Calculated properties

Within rev-vdW-DF2//r²SCAN+rVV10, the reaction Sn-O-H* + AlMe3 → Sn-O-AlMe2* + CH4 (next cycle's ligand exchange; following O-H* + SnCl4 → O-SnCl3* + HCl and then O-SnCl3* + H2O → O-SnCl2(OH)* + HCl and then O-SnCl2(OH)* + H2O → O-SnCl(OH)2* + HCl and then O-SnCl(OH)2* + H2O → O-Sn(OH)3* + HCl; the grafted Sn is bonded to one O and one OH of the surface) on α-cristobalite SiO2(101) with a single-silanol density of 4.9 nm⁻² (periodic cell with a 1.63 nm² cross section) (remark: r2SCAN+rVV10 missed its lab check on barriers; the starting surface has a lower form) is found to have an energy barrier relative to the adsorbed reactants of 0.46 eV, an energy of the activated complex with the isolated reactants taken as zero of -0.76 eV and an E(TS) − E(adsorbed products) of 1.85 eV.